At the r2SCAN+rVV10 level, CuNiFeS4 (space group C2/m) shows a maximum local magnetic moment of 3.31 μB, a saturation magnetization of 0.01 T, an absolute spin polarisation at the Fermi level of 18 % and an energy advantage of parallel spin alignment over the best alternative arrangement of -82.9 meV per magnetic atom.
At the r2SCAN+U level, Ga2CrO5 (space group C2/m) (remark: the magnetic order is undecided) shows a magnetization M of 0.25 Bohr magnetons per atom.
At the r2SCAN+rVV10 level, PbYO (space group R-3m) (no spin) shows a calculated band-gap energy of 0.00 eV.
According to r2SCAN, the (02-1) Mn4Al11 surface (space group P-1) has a work function of 4.19 eV.